1. B4 Co1 Cr6 Fe1 [Amm2, orthorhombic], biaxially strained by -0.8% in the (001) plane: DFT (r2SCAN) density of states within about 0.4 eV of the Fermi level 0.703 states/eV per atom, energy relative to the unstrained cell 2.396 meV/atom, mean in-plane stress, positive in tension -5.236 GPa